Computed values

Q: What does HSE06 give for an O vacancy holding one H in amorphous Ga-Zn oxide (Ga:Zn = 2:1) (mean over 8 sites with 3 Ga around the site) (remark: a learned potential made the glass; not checked against measurements; leaves out levels buried in the valence band; some of its traps are shallow in r2SCAN, and may ionise in a larger cell)?
A: The filled Kohn-Sham defect level relative to the conduction band minimum (charge -1) is -1.87 eV.